DFT results

RbMnBrCl2 (R-3m) by r2SCAN+U+rVV10 shifted to the HSE06 gap → n(0) 1.76, ε∞ 3.08, index of refraction at 589 nm 1.79, Δn(λ → ∞) 0.015, Δn(589 nm) 0.015, Abbe coefficient 35
La2BiRhO6 (P21/c) by r2SCAN shifted to the HSE06 gap with spin–orbit coupling → computed energy difference ΔE (absorption onset minus band gap) 0.23 eV, photon energy hν at the 10 per micron onset of direct absorption 2.79 eV, direct-transition absorption coefficient α(589 nm) 0.00 per μm, η_max of an ideal 0.5 μm thick solar cell (direct transitions only) 9.2 %
HfZr2Al (P4/mmm) by DFT (r2SCAN) → stiffness coefficient c11 178 GPa, stiffness coefficient c12 42.1 GPa, stiffness coefficient c13 88.9 GPa, stiffness coefficient c33 136 GPa, stiffness coefficient c44 88.4 GPa, stiffness coefficient c66 32.0 GPa
Sm3Au3Sb4 (I-43d) by r2SCAN+rVV10 (remark: 4f levels left out) → energy above hull (E_hull) 0.0 meV/atom, crystallographic density Dx 10.32 g/cm^3, DFT+SOC formation energy -0.997 eV/atom
C6H18Cl2N18O4Zn (P3) by hybrid DFT (HSE06) → computed Eg 5.9 eV
Mg2Ni6N (Fm-3m) by DFT (r2SCAN) → stiffness coefficient c11 221 GPa, stiffness coefficient c12 139 GPa, stiffness coefficient c44 79.1 GPa
BiScO3 (Pnma) by DFT (r2SCAN) → stiffness coefficient c44 84.5 GPa, stiffness coefficient c55 68.5 GPa, stiffness coefficient c66 87.0 GPa
Ca3Zn4Al2 (C2/m) by DFT (r2SCAN) → shortest Zn–Al bond length 2.59 angstrom, shortest Ca–Zn bond length 3.02 angstrom